DFT-r2SCAN run on monoclinic hafnia, H at an interstitial site, in the q = +1 charge state finished: minimum hydrogen–hafnium separation r_min = 2.34 Å, H–Hf stretching force constant for the nearest Hf atom = 2.7 eV/Å², 4th shortest H–O interatomic distance = 2.48 Å, H–O stretching force constant for the 4th nearest O atom = -0.6 eV/Å²